NaLi4Ti4Ga6 (space group P4/mmm), no spin | r2SCAN+rVV10 | mean atomic volume: 17.8 Å³/atom
Cu3HfO4 (copper hafnium oxide) (space group C2/m) | r2SCAN | mean atomic volume: 13.0 Å³/atom
AuB6Na5Nd4O18 (space group Cm) | r2SCAN | mean atomic volume: 12.2 Å³/atom
Hf3Co4Be7Si (hafnium cobalt beryllium silicide) (space group Fm-3m) | r2SCAN | mean atomic volume: 11.4 Å³/atom